DFT results

clean Si(001) 2×1, reaction SiH2I2(g) → SiH2I* + I* (dissociative adsorption; the two halves go to neighbouring atoms of two dimers in one row) at whichever two nearby dimer atoms give the lowest path (bare Si and bare Si), 2.36 nm² simulation cell
functional: transition-state theory on rev-vdW-DF2//r²SCAN+rVV10
remark: r2SCAN+rVV10 missed its lab check on barriers; a lower path may exist; a state with two lone dangling bonds may have a lower, spin-polarized form
log10(k/s⁻¹) from the adsorbed state at 800 °C: 11.7
log10(k/s⁻¹) from the adsorbed state at 1000 °C: 11.8